Calculated properties

Ba6GaBiO2 in #123
functional: PBE+D3(BJ)
density of states within about 0.4 eV of the Fermi energy: 0.471 states/eV per atom

post-perovskite calcium iridate, F dopant on an O site (5-fold site), 1 in 18
functional: r2SCAN
density of states within about 0.4 eV of the Fermi energy: 0.294 states/eV per atom
spin polarization near EF: -37.95 %
net magnetic moment of the simulation cell (spin only): 4.936 Bohr magnetons
largest local spin magnetic moment μ_spin: 0.421 Bohr magnetons

CoAg2Al5 in #164
functional: PBE
density of states within about 0.4 eV of the Fermi energy: 0.441 states/eV per atom
spin polarization near EF: -11.24 %
largest local spin magnetic moment μ_spin: 0.652 Bohr magnetons

Sn4SiGe5 in R3m, N substituting for Ge (next to 3 Ge and 1 Sn), 20% N
functional: PBEsol
density of states within about 0.4 eV of the Fermi energy: 0.261 states/eV per atom

PbCdTe2 in R-3m
functional: PBE
remark: doubtful
density of states within about 0.4 eV of the Fermi energy: 0.149 states/eV per atom

HfPtSe4 in #164
functional: r2SCAN+rVV10
density of states within about 0.4 eV of the Fermi energy: 0.091 states/eV per atom

Ta2NbMoCo12 in Imm2
functional: PBE
remark: doubtful: the average over energy may be far from the value at the Fermi level itself, and can even change the other way
density of states within about 0.4 eV of the Fermi energy: 1.048 states/eV per atom

HfNbB4 in #71
functional: RPBE
density of states within about 0.4 eV of the Fermi energy: 0.259 states/eV per atom
energy relative to the composition-weighted average of HfB2 and NbB2 in their P6/mmm forms: -6.666 meV per atom